First-principles data

Q: What does r²SCAN with HSE06 band edges + a polaron self-interaction correction give for a substitutional potassium impurity at the indium site in rhombohedral IGZO (ZnInGaO₄) (R3m, No. 160)?
A: The ZPL position for electron capture by a center of charge -1 is 1.82 eV, the structural relaxation energy after a defect of charge -1 captures an electron is 0.89 eV, the mean phonon energy ħω for electron capture at q = -1 is 47 meV, the Huang–Rhys factor (lower bound) for electron capture in the -1 charge state is 19.0, the classical ΔE_b for nonradiative electron capture at charge -1 is 0.25 eV and the PL FWHM (300 K, electron capture, initial charge -1) is 0.57 eV.

Task: estimate the r²SCAN result for F-doped Σ9 (114)[11̄0] symmetric tilt grain boundary of fcc Ir (substitutional at an Ir site 2.6 Å from the GB plane, one solute per 1.25 nm²) (remark: this method missed its lab check).
Answer: E_seg vs. substitutional solute in bulk Ir (E_seg < 0: segregation favored) -1.55 eV

Task: estimate the r²SCAN+rVV10 result for the reaction Si(nPr)(OMe)3 → Si(nPr)(OMe)2* + OMe* (Si(nPr)(OMe)3 = trimethoxy(propyl)silane) on Cu₂O(100) surface bearing 5.6 bridging OH groups per nm², representing the native oxide of copper (surface cell area 1.43 nm²) (remark: not checked against measurements; a product has no bond to the surface, and might desorb).
Answer: adsorbed-product state energy with respect to the isolated reactants (with annealing of the surface) -1.23 eV

Task: estimate the r²SCAN+rVV10 result for HNEtMe adsorbed on hydroxylated monoclinic ZrO2(-111), with 4.5 bridging OH per nm² (coverage 0.75 per nm², intact).
Answer: shortest N-Zr bond length between adsorbate and surface 2.45 Å, maximum change in C–N bond length upon adsorption 0.023 Å and maximum change in C–H bond length upon adsorption -0.013 Å

Q: What does rev-vdW-DF2 give for the fragmentation of adsorbed MoF₆ into adsorbed MoF₅ and one fluorine adatom on the Si-terminated (112) face of tetragonal MoSi₂ with silicon predeposited at an areal density of 16.9 atoms/nm² (supercell area of 1.24 nm²) (remark: this method missed its lab check on clean surfaces' barriers; the surface itself rearranges; the layer rearranges into a lower form than its reference; an adsorbed state may be short-lived; a ligand has nearly left the adsorbed molecule; the layer has a lower arrangement that the search missed; counts from the reactant's rearranged layer; only an estimate, as no saddle converged; further bonds break past the saddle)?
A: The activation energy of the reverse reaction from the separately adsorbed products is 0.70 eV.

Q: What does LAK on r²SCAN geometries give for an O atom (bonded to 3 In; 3.73 Å from the defect) at an O vacancy (charge 0; the missing O was bonded to 3 In; nearest metals In at 1.7 Å, In at 2.1 Å, In at 2.3 Å, In at 3.3 Å and In at 4.0 Å) in amorphous In₂O₃ (remark: such values missed their lab check; a learned potential made the glass; the structure isn't a minimum in HSE06; it may ionize in a larger cell)?
A: The ¹⁷O QCC (C_Q) is 4.18 MHz.

Task: estimate the HSE06 result for interstitial carbon in m-hafnium(IV) oxide (total magnetization (μB): 1 for q = -3, 0 for q = -4, metastable minimum for q = -3) (remark: one charge is never the lowest (negative U); the same atoms are lower as another defect; the host also self-traps holes; such values missed their lab check).
Answer: luminescence band width at 0 K for capture of a hole by the defect with charge -4 0.47 eV

Task: estimate the HSE06 + transition-state theory with r²SCAN prefactors result for V_O containing one H in amorphous In_1Ga_1Zn_2O_x (site mean) (remark: a learned potential made the glass; not checked against measurements).
Answer: log₁₀ Γ (Γ in s⁻¹), minimum-barrier hop from metal-bonded H to hydroxyl, charge +1, T = 100 °C -2.1, log₁₀ Γ (Γ in s⁻¹), minimum-barrier hop from metal-bonded H to hydroxyl, charge +1, T = 250 °C 2.3 and log₁₀ Γ (Γ in s⁻¹), minimum-barrier hop from metal-bonded H to hydroxyl, charge +1, T = 400 °C 4.7

Task: estimate the B2GP-PLYP-D3(BJ)//ωB97X-D3(BJ) result for the MgI⁺ + OH + 2e⁻ channel in electron ionization of gas-phase MgI(OH) (remark: not checked against measurements).
Answer: 0 K thermochemical limit for the reaction 11.98 eV

Task: estimate the rev-vdW-DF2 result for the MoBr₂* + H* → MoBr* + HBr* step on the (111) surface of Mo (remark: this method puts whole depositions too far uphill).
Answer: reaction energy relative to isolated adsorbed species, without coadsorbate interactions 2.35 eV

Task: estimate the HSE06 ΔSCF on r²SCAN+rVV10 geometries result for a Cl atom (bonded to Ta; Cl-Ta 2.25 Å) of intact adsorbed TaCl5 on SiO₂(101) (α-cristobalite, single SiOH: 4.9 nm⁻²) (coverage 0.61 × 10¹⁴ cm⁻²) (remark: its lab check passed, but had no case like this).
Answer: Cl 2p3/2 binding energy (referenced to the vacuum level of the adsorbate-free surface, calibrated to one measured line) 205.37 eV

Q: What does r²SCAN give for the boron–hydrogen complex (B_Si–Hᵢ) in beta-trisilicon tetranitride (charge 0, C1 symmetry, local vibrational mode: the highest of 4, mainly a stretch of N-H)?
A: The mode kinetic energy fraction on the defect H is 0.94, the fraction of the mode's kinetic energy on one N atom 1.01 Å from the defect H atom is 0.06 and the polar angle θ of the displacement relative to c (defect H) is 35 deg.